First-principles data

formula  case  functional  remark  initial-state O 1s core-level shift (CLS) from the mean O binding energy in the defect-free film [eV]
a-InGaZnO₄ obtained at a quenching rate of 270 K ps⁻¹  O atom (neighbours Ga at 1.95 Å (which has 4 O), Ga at 1.99 Å (5 O), Zn at 2.01 Å (4 O), In at 2.23 Å (5 O)), defect-free, quenched sample 4  r²SCAN  not checked against measurements; a learned potential made the glass  0.07